Computed values

Calculations on the Se_O defect in monoclinic HfO2 (P2_1/c, no. 14) (charge -1, spin 1/2, on the O site with 3 Hf at a mean 2.08 Å, about C1 symmetry, nucleus: Hf with 7 O at 2.05 to 2.27 Å, 3.09 Å from the atom with the most spin) with r2SCAN on HSE06 geometries (remark: hardly checked against measurements for such a metal; the orbital term is left out, and may be large; the isotropic part lacks core polarization) yield an isotropic ¹⁷⁷Hf hyperfine coupling a of -28.8 MHz and an axial ¹⁷⁷Hf hyperfine coupling b (A∥ = a + 2b) of 5.30 MHz. With DD-PBE0 on HSE06 geometries, we obtain for the Hf_Ge–N_O pair in alpha-quartz GeO2 (charge +1, spin 1, about C1 symmetry, nucleus: Hf with 4 O at 1.90 to 2.27 Å and 1 N at 2.35 Å, part of the defect, 2.35 Å from the atom with the most spin) (remark: the isotropic part lacks core polarization) an isotropic ¹⁷⁷Hf hyperfine coupling a of -15.1 MHz and an axial ¹⁷⁷Hf hyperfine coupling b (A∥ = a + 2b) of -0.40 MHz. With HSE06, we obtain for the Si_Hf–V_Hf pair in hafnon (HfSiO4) (charge -1, spin 1/2, about C1 symmetry, nucleus: Hf with 8 O at 2.08 to 2.30 Å, 4.24 Å from the atom with the most spin) (remark: the isotropic part lacks core polarization) an isotropic ¹⁷⁷Hf hyperfine coupling a of -1.36 MHz and an axial ¹⁷⁷Hf hyperfine coupling b (A∥ = a + 2b) of 0.13 MHz. Calculations on the Sr_Hf defect in ordered Hf0.5Zr0.5O2 (Pc, no. 7) (polar orthorhombic phase, Hf and Zr in alternate (001) planes, charge -1, spin 1/2, about C1 symmetry, nucleus: Hf with 7 O at 2.03 to 2.26 Å, 2.08 Å from the atom with the most spin) with DD-PBE0 on HSE06 geometries (remark: this charge is never the stable one; the isotropic part lacks core polarization) yield an isotropic ¹⁷⁷Hf hyperfine coupling a of -24.4 MHz and an axial ¹⁷⁷Hf hyperfine coupling b (A∥ = a + 2b) of -0.79 MHz. Calculations on the Hf_Al–Mg_Al pair in theta-Al2O3 (charge +1, spin 1/2, on the Al site with 6 O at a mean 1.93 Å and the Al site with 6 O at a mean 1.93 Å, about C1 symmetry, nucleus: Hf with 6 O at 1.96 to 2.16 Å, part of the defect, 4.69 Å from the atom with the most spin) with PBEsol on HSE06 geometries (remark: HSE06, which gave the structure, may spread the hole too far; the isotropic part lacks core polarization) yield an isotropic ¹⁷⁷Hf hyperfine coupling a of -0.34 MHz and an axial ¹⁷⁷Hf hyperfine coupling b (A∥ = a + 2b) of 0.03 MHz.